Calculated properties

rev-vdW-DF2 gives Ca_{Au} in auricupride (AuCu3) (1 out of 8) (remark: doubtful: it includes the strain energy of another functional's geometry) a substitution energy E_sub of 0.71 eV.
PBEsol gives Ba2AgSbO6 (space group I4/m) (remark: without LO-TO splitting) a maximum zone-center phonon frequency (no LO-TO splitting) of 655 cm-1.
PBEsol gives the (110) face of Ca2ScPd3 (space group P4/mmm) (d_slab = 9.5 Å) a WF of 3.16 eV.
PET-OMAD-S (machine-learned potential) predicts that the (101) face of PdSn4 (space group P4/nbm) (d_slab = 8.5 Å) has a γ_surf of 0.63 J m-2.
r2SCAN predicts that neutral v_{Ca} in CaPb3 (space group Pm-3m) (supercell size: 32 atoms, chemical potential limit: Ca-rich) has a formation energy of 2.03 eV.
HISS predicts that the (101) surface of Co3PdNi2 (space group P4/mmm) (7.3 Å film) has a WF of 4.28 eV.
DD-PBE0 gives N_{O} (next to 1 Cd, 2 Mg and 1 Sn) in Mg3CdSn2O8 (space group Imm2) (1 out of 16) a net μ_spin per cell of 1 μ_B.
PBEsol predicts that a (10-10) slab of KSrBi (thickness ≈ 10 Å, Sb substituted for the outermost Bi) has a WF of 3.46 eV.
vdW-DF2 predicts that V3SiC (space group Cmcm) has a DOS within ~0.2 eV of EF of 0.627 states/eV per atom.
HSE12 gives neutral v_{Ti} (site 1 of 2) in Ti4C2PSe (space group P-6m2) (32-atom simulation cell) a DOS within ~0.4 eV of EF of 0.293 states/eV per atom.
PBEsol predicts that the (11-20) surface of VMo2CrN4 (space group P3m1) (5.5 Å film) has a γ_surf of 2.80 J m-2.
PBEsol predicts that CaRhIrSn2 (space group P4/nmm) has a DOS within ~0.2 eV of EF of 0.524 states/eV per atom.
SCAN+rVV10 gives Mo3PbO8 (space group Immm) a DOS within ~0.4 eV of EF of 0.262 states/eV per atom, a spin polarisation near the Fermi level of 83.70 % and a largest local magnetic moment (spin contribution) of 1.518 μ_B.
MS-PBEl predicts that LaY3O6 (space group Cm) (remark: doubtful: it includes the strain energy of another functional's geometry) has a La2O3–Y2O3 mixing energy (P-3m1 endmembers as reference) of 15.72 meV atom⁻¹.
LDA gives the (11-20) face of ZrTiC2 (space group R-3m) (d_slab = 9.5 Å) (remark: doubtful: it includes the strain energy of another functional's geometry) a γ_surf of 3.69 J m-2.
PBEsol predicts that the (11-20) surface of Zr2InN (space group R-3m) (9.8 Å film) has a γ_surf of 1.78 J m-2.
Experimentally, Al0.2Ga0.8As (alloy, F-43m) has a band gap of 1.7 eV (film, host layers of quantum well solar cell). r2SCAN+D3(BJ) predicts that the (010) face of Ga4AlAs5 (space group Cm) (d_slab = 8.1 Å) has a calculated Eg^dir of 1.626 eV.
WC predicts that Cu4Hg2Ge2Te3S5 (space group Pm) has a calculated energy band gap of 0.00 eV.
r2SCAN predicts that Sb_{Ge} (site 5 of 5) in Sn5Ge5Si6 (space group P3m1) (1 out of 15) (remark: doubtful) has a net μ_spin per cell of 0.436 μ_B and a largest local magnetic moment (spin contribution) of 0.029 μ_B.
HSE06 gives Ti4AuN3 (space group P6_3/mmc) a compression modulus of 237 GPa.
LDA predicts that Mn2PAs (space group Pmn21) (remark: doubtful: it includes the strain energy of another functional's geometry) has a formation enthalpy of -0.50 eV per atom.
PBEsol predicts that CaRh2Ge2 (space group I4/mmm) has a DOS within ~0.4 eV of EF of 0.358 states/eV per atom.
HISS predicts that the (100) surface of Pd3Zn2O8 (space group C2/m) (9.4 Å film) has a calculated Eg^dir of 4.032 eV.
r2SCAN+SOC gives neutral Hf_{i} in Hf5MoSi4 (space group P4/m) (30-atom supercell, elemental reference states) (remark: doubtful: it includes the strain energy of another functional's geometry) a formation energy of 4.44 eV.